ωB97M-V/SMD//B3LYP-D4 with no outer waters predicts that aqueous [Fe(C5H7O2)(OH)(H2O)3]⁺ (octahedral, sextet, ligand bound by 2 carbonyl O; ligand, in any protonation state: acetylacetonate) has a lowest Wiberg bond order from Fe to the ligand's carbonyl O of 0.26, a highest Wiberg bond order from Fe to the ligand's carbonyl O of 0.34, a Wiberg bond order from Fe to hydroxide of 0.60, a lowest Wiberg bond order from Fe to water of 0.17 and a highest Wiberg bond order from Fe to water of 0.19.